* CsLaS2 (R-3m): r²SCAN+rVV10 bulk modulus 42 GPa
* Ti15Ga2Sn3 (Cm): DFT-PBE bulk modulus 116 GPa
* PrFeCo3Si4 (No. 139): DFT (r2SCAN) bulk modulus 168 GPa
* Pr2Cr2Si4C (No. 65): DFT-PBE bulk modulus 127 GPa
* VO(OH) (Pmn21): r²SCAN+rVV10 bulk modulus 156 GPa
* Hf2WOs3 (No. 194): DFT-PBE bulk modulus 257 GPa
* BiSbAs2 (No. 160): DFT (r2SCAN) bulk modulus 38 GPa
* MnSbO2F4 (No. 1): r²SCAN+U bulk modulus 45 GPa
* WRe3N (No. 186): DFT (r2SCAN) bulk modulus 393 GPa
* GdAuTl (F-43m): DFT (r2SCAN) bulk modulus 73 GPa
* Hf3Cu4Ge2 (No. 189): DFT (r2SCAN) bulk modulus 154 GPa
* Te4O11F2 (No. 5): DFT (r2SCAN) bulk modulus 122 GPa